Computed values

3-layer stack of α-In2Se3-type In2S3 (fourfold side down) in AbBcA BcCaB CaAbC stacking, sites lettered from the bottom, anions in capitals by rev-vdW-DF2 with spin-orbit coupling (remark: not checked against measurements; rough, as the gap is nearly or fully closed) -> valence band maximum relative to the vacuum above (at 0.29 of the way from Γ to M) -7.190 eV, share of the valence band maximum on layer 1 from the bottom 0.00 %, share of the valence band maximum on layer 2 from the bottom 0.00 %, share of the valence band maximum on layer 3 from the bottom 100 %, conduction band minimum relative to the vacuum above (at 0.11 of the way from Γ to K) -7.231 eV, share of the conduction band minimum on layer 1 from the bottom 1 %
AbA BcB-stacked Janus bilayer MoSSe (Se-Mo-S/S-Mo-Se), at +2% biaxial strain, sites lettered from the bottom, anions in capitals by rev-vdW-DF2 with spin-orbit coupling (remark: not checked against measurements) -> valence band maximum relative to the vacuum above (at Γ) -4.791 eV, share of the valence band maximum on layer 1 from the bottom 46 %, share of the valence band maximum on layer 2 from the bottom 54 %, conduction band minimum relative to the vacuum above (at K) -4.239 eV, share of the conduction band minimum on layer 1 from the bottom 100 %, share of the conduction band minimum on layer 2 from the bottom 0.00 %
bilayer of GaSe-type GaInS2 (S-In-Ga-S from the bottom) on HfSe2 in AbC AccA stacking, sites lettered from the bottom, anions in capitals, strained to a common lattice by rev-vdW-DF2 with spin-orbit coupling (remark: not checked against measurements) -> valence band maximum relative to the vacuum above (at Γ) -5.175 eV, share of the valence band maximum on layer 1 from the bottom 100 %, share of the valence band maximum on layer 2 from the bottom 0.00 %, conduction band minimum relative to the vacuum above (at M) -4.876 eV, share of the conduction band minimum on layer 1 from the bottom 99 %, share of the conduction band minimum on layer 2 from the bottom 1 %
bilayer of GaSe-type GaInSe2 (Se-Ga-In-Se from the bottom) in AbbA BccB stacking, sites lettered from the bottom, anions in capitals by rev-vdW-DF2 with spin-orbit coupling (remark: not checked against measurements) -> valence band maximum relative to the vacuum above (at 0.19 of the way from Γ to K) -5.910 eV, share of the valence band maximum on layer 1 from the bottom 37 %, share of the valence band maximum on layer 2 from the bottom 63 %, conduction band minimum relative to the vacuum above (at Γ) -5.018 eV, share of the conduction band minimum on layer 1 from the bottom 60 %, share of the conduction band minimum on layer 2 from the bottom 40 %
bilayer of H-WSeTe (Se-W-Te from the bottom) in AbA CbC stacking, sites lettered from the bottom, anions in capitals by HSE06 on r2SCAN+rVV10 geometries (remark: not checked against measurements) -> valence band maximum relative to the vacuum above (at K) -4.240 eV, share of the valence band maximum on layer 1 from the bottom 99 %, share of the valence band maximum on layer 2 from the bottom 1 %, conduction band minimum relative to the vacuum above (at K) -3.106 eV, share of the conduction band minimum on layer 1 from the bottom 0.00 %, share of the conduction band minimum on layer 2 from the bottom 100 %
bilayer of GaSe-type GaInS2 (S-Ga-In-S from the bottom) on ZrS2 in AbC AccA stacking, sites lettered from the bottom, anions in capitals, strained to a common lattice by r2SCAN+rVV10 (remark: not checked against measurements) -> valence band maximum relative to the vacuum above (at 0.21 of the way from Γ to K) -6.771 eV, share of the valence band maximum on layer 1 from the bottom 12 %, share of the valence band maximum on layer 2 from the bottom 88 %, conduction band minimum relative to the vacuum above (at M) -5.684 eV, share of the conduction band minimum on layer 1 from the bottom 99 %, share of the conduction band minimum on layer 2 from the bottom 1 %
GaSe multilayer of 4 layers with stacking sequence AbbA, CaaC, AccA, CaaC, sites lettered from the bottom, anions in capitals by r2SCAN+rVV10 (remark: not checked against measurements) -> valence band maximum relative to the vacuum above (at 0.07 of the way from Γ to K) -5.497 eV, share of the valence band maximum on layer 1 from the bottom 15 %, share of the valence band maximum on layer 2 from the bottom 36 %, share of the valence band maximum on layer 3 from the bottom 35 %, share of the valence band maximum on layer 4 from the bottom 14 %, conduction band minimum relative to the vacuum above (at Γ) -3.775 eV
vdW heterobilayer (top layer MgCl2, bottom layer ZrS2, 0° twist, AbC AbC stacking), sites lettered from the bottom, anions in capitals, strained to a common lattice by r2SCAN+rVV10 (remark: not checked against measurements) -> valence band maximum relative to the vacuum above (at Γ) -6.680 eV, share of the valence band maximum on layer 1 from the bottom 100 %, share of the valence band maximum on layer 2 from the bottom 0.00 %, conduction band minimum relative to the vacuum above (at M) -5.226 eV, share of the conduction band minimum on layer 1 from the bottom 100 %, share of the conduction band minimum on layer 2 from the bottom 0.00 %
an antiparallel bilayer of GaSe-type AlSe on GaSe in AbbA CbbC stacking, sites lettered from the bottom, anions in capitals, strained to a common lattice by rev-vdW-DF2 (remark: not checked against measurements) -> valence band maximum relative to the vacuum above -5.684 eV, conduction band minimum relative to the vacuum above -4.123 eV
parallel bilayer of Sb2Te3 in AbCaB CaBcA stacking, sites lettered from the bottom, anions in capitals by rev-vdW-DF2 with spin-orbit coupling (remark: not checked against measurements; rough, as the gap is nearly or fully closed) -> valence band maximum relative to the vacuum above (at 0.05 of the way from Γ to M) -4.871 eV, share of the valence band maximum on layer 1 from the bottom 50 %, share of the valence band maximum on layer 2 from the bottom 50 %, conduction band minimum relative to the vacuum above (at Γ) -4.754 eV, share of the conduction band minimum on layer 1 from the bottom 50 %, share of the conduction band minimum on layer 2 from the bottom 50 %
ZrSSe/ZrSe2 van der Waals bilayer in AbC BcA stacking, upper ZrSSe layer with Se facing ZrSe2, S facing vacuum and Zr in between, sites lettered from the bottom, anions in capitals, strained to a common lattice by LDA (remark: not checked against measurements; rough, as the gap is nearly or fully closed) -> valence band maximum relative to the vacuum above -5.527 eV, conduction band minimum relative to the vacuum above -5.478 eV
monolayer SiSe in the SnS structure, relaxed from a polar start by PBEsol with spin-orbit coupling (remark: not checked against measurements; another form is lower than the polar one) -> valence band maximum relative to the vacuum above (at 0.75 of the way from Γ to X) -3.892 eV, conduction band minimum relative to the vacuum above (at 0.80 of the way from Γ to Y) -3.560 eV
a bilayer of SnSSe (Se-Sn-S from the bottom) on GaSe in AbbA BcA stacking, sites lettered from the bottom, anions in capitals, strained to a common lattice by rev-vdW-DF2 (remark: not checked against measurements) -> valence band maximum relative to the vacuum above -6.303 eV, conduction band minimum relative to the vacuum above -5.668 eV
an α-In2Se3-type monolayer of AlGaSe2Te (Se-Al-Te-Ga-Se from the bottom), relaxed from a polar start, fourfold metal below and sixfold above by PBEsol (remark: not checked against measurements; rough, as the gap is nearly or fully closed; the polar form is unstable; another form is lower than the polar one) -> valence band maximum relative to the vacuum above -4.897 eV, conduction band minimum relative to the vacuum above -5.133 eV
a bilayer of WSSe (Se-W-S from the bottom) on WSSe (S-W-Se from the bottom) in AbA BcB stacking, under a vertical pressure of 2 GPa, sites lettered from the bottom, anions in capitals by optB86b-vdW (remark: not checked against measurements) -> valence band maximum relative to the vacuum above -5.784 eV, conduction band minimum relative to the vacuum above -4.433 eV
parallel bilayer of GaSe-type GaTe in AbbA BccB stacking, sites lettered from the bottom, anions in capitals by LDA (remark: not checked against measurements) -> valence band maximum relative to the vacuum above -5.036 eV, conduction band minimum relative to the vacuum above -4.203 eV
bilayer of GaSe-type GaInS2 (S-In-Ga-S from the bottom) on GaSe in AbbA BaaB stacking, sites lettered from the bottom, anions in capitals, strained to a common lattice by rev-vdW-DF2 (remark: not checked against measurements) -> valence band maximum relative to the vacuum above -5.675 eV, conduction band minimum relative to the vacuum above -4.613 eV
bilayer of MoSiGeN4 (N-Ge-N-Mo-N-Si-N from the bottom) on MoSiGeN4 (N-Si-N-Mo-N-Ge-N from the bottom) in AbBcBbA CbBaBbC stacking, sites lettered from the bottom, anions in capitals by HSE06 on r2SCAN+rVV10 geometries (remark: not checked against measurements) -> valence band maximum relative to the vacuum above (at Γ) -5.559 eV, share of the valence band maximum on layer 1 from the bottom 50 %, share of the valence band maximum on layer 2 from the bottom 50 %, conduction band minimum relative to the vacuum above (at K) -3.764 eV, share of the conduction band minimum on layer 1 from the bottom 50 %, share of the conduction band minimum on layer 2 from the bottom 50 %
monolayer SnTe in the SnS structure, at +2% strain along the zigzag axis with the other axis held, relaxed from a polar start by PBEsol (remark: not checked against measurements; it has no polar well) -> valence band maximum relative to the vacuum above -4.044 eV, conduction band minimum relative to the vacuum above -3.582 eV
PtSSe on GaS with the Se plane at the interface (Se-Pt-S upward), AbbA BaC stacking, sites lettered from the bottom, anions in capitals, strained to a common lattice by rev-vdW-DF2 with spin-orbit coupling (remark: not checked against measurements) -> valence band maximum relative to the vacuum above (at 0.27 of the way from Γ to M) -6.418 eV, share of the valence band maximum on layer 1 from the bottom 3 %, share of the valence band maximum on layer 2 from the bottom 97 %, conduction band minimum relative to the vacuum above (at 0.79 of the way from Γ to K) -5.074 eV, share of the conduction band minimum on layer 1 from the bottom 2 %, share of the conduction band minimum on layer 2 from the bottom 98 %
AbC BcA-stacked parallel MgCl2-on-HfS2 heterobilayer, sites lettered from the bottom, anions in capitals, strained to a common lattice by rev-vdW-DF2 (remark: not checked against measurements) -> valence band maximum relative to the vacuum above -6.461 eV, conduction band minimum relative to the vacuum above -5.267 eV
PtSSe/SnS2 van der Waals bilayer in AbC BcA stacking, upper PtSSe layer with S facing SnS2, Se facing vacuum and Pt in between, sites lettered from the bottom, anions in capitals, strained to a common lattice by rev-vdW-DF2 with spin-orbit coupling (remark: not checked against measurements) -> valence band maximum relative to the vacuum above (at 0.34 of the way from Γ to K) -5.491 eV, share of the valence band maximum on layer 1 from the bottom 13 %, share of the valence band maximum on layer 2 from the bottom 87 %, conduction band minimum relative to the vacuum above (at M) -4.762 eV, share of the conduction band minimum on layer 1 from the bottom 97 %, share of the conduction band minimum on layer 2 from the bottom 3 %
SnS-type SnGeSeTe monolayer with an upper Ge–Te sublayer and a lower Sn–Se sublayer, relaxed from a polar start by HSE06 on r2SCAN+rVV10 geometries (remark: not checked against measurements) -> valence band maximum relative to the vacuum above (at 0.80 of the way from Γ to X) -4.687 eV, conduction band minimum relative to the vacuum above (at 0.11 of the way from Y to S) -3.482 eV
bilayer of PtSSe (S-Pt-Se from the bottom) on PtSSe (Se-Pt-S from the bottom) in AcB CbA stacking, sites lettered from the bottom, anions in capitals by rev-vdW-DF2 with spin-orbit coupling (remark: not checked against measurements) -> valence band maximum relative to the vacuum above (at 0.25 of the way from Γ to K) -5.280 eV, share of the valence band maximum on layer 1 from the bottom 50 %, share of the valence band maximum on layer 2 from the bottom 50 %, conduction band minimum relative to the vacuum above (at 0.50 of the way from Γ to M) -4.494 eV, share of the conduction band minimum on layer 1 from the bottom 50 %, share of the conduction band minimum on layer 2 from the bottom 50 %
6L MoS2 (AbA/BcB/CaC/AbA/CaC/AbA), sites lettered from the bottom, anions in capitals by r2SCAN+rVV10 (remark: not checked against measurements) -> valence band maximum relative to the vacuum above (at Γ) -5.542 eV, share of the valence band maximum on layer 1 from the bottom 1 %, share of the valence band maximum on layer 2 from the bottom 7 %, share of the valence band maximum on layer 3 from the bottom 24 %, share of the valence band maximum on layer 4 from the bottom 40 %, share of the valence band maximum on layer 5 from the bottom 24 %
AlSe/ZrS2 bilayer with AlSe in the GaSe structure on top, antiparallel, AbC AccA stacking, sites lettered from the bottom, anions in capitals, strained to a common lattice by rev-vdW-DF2 (remark: not checked against measurements) -> valence band maximum relative to the vacuum above -6.037 eV, conduction band minimum relative to the vacuum above -5.349 eV
an α-In2Se3-type monolayer of AlInSeTe2 (Te-Al-Se-In-Te from the bottom), the polar form is the one with its fourfold metal below, in the reversed form with its fourfold metal above, on the polar form's lattice by r2SCAN (remark: not checked against measurements) -> valence band maximum relative to the vacuum above -5.012 eV, conduction band minimum relative to the vacuum above -3.392 eV